Calculated properties

crystal & system & theory & remark & result \\
\hline
substrate-free ZrO2 film 6 cation layers thick, cut parallel to the (100) plane of the antipolar Pbca crystal & uncapped and unpassivated, modeled in a 2×1 cell, hkl referred to a 10.1 × 5.3 × 5.1 Å unit cell & r2SCAN+rVV10 & not checked against measurements & effective coordination number in cation layer 1 (counted from the surface, mean of both faces) 5.1; effective coordination number in cation layer 2 (counted from the surface, mean of both faces) 6.5; effective coordination number in cation layer 3 (counted from the surface, mean of both faces) 6.8 \\
freestanding (001)-oriented HfO2 thin film 8 cation layers thick, cut from the ferroelectric orthorhombic Pca2_1 phase & polar axis c, each side gains 2 H2O for every 26 Å² cell, face names follow the film's polarization when cut & r2SCAN+rVV10 & not checked against measurements; the film left that phase as it relaxed, and what it became depends on the search & effective coordination number in cation layer 1 (counted from the polarization's positive face) 6.7; effective coordination number in cation layer 2 (counted from the polarization's positive face) 6.7; effective coordination number in cation layer 3 (counted from the polarization's positive face) 6.7; effective coordination number in cation layer 4 (counted from the polarization's positive face) 6.8; effective coordination number in cation layer 5 (counted from the polarization's positive face) 6.8; effective coordination number in cation layer 6 (counted from the polarization's positive face) 6.8 \\
slab model of the monoclinic Hf0.5Zr0.5O2 (011) surface (P21/c, free-standing, 8 cation layers) & hafnium and zirconium occupying alternate planes, 5 H2O added to each face of the 38 Å² cell & r2SCAN+rVV10 & not checked against measurements & effective coordination number in cation layer 1 (counted from the surface, mean of both faces) 6.7; effective coordination number in cation layer 2 (counted from the surface, mean of both faces) 6.6; effective coordination number in cation layer 3 (counted from the surface, mean of both faces) 6.7; effective coordination number in cation layer 4 (counted from the surface, mean of both faces) 6.7 \\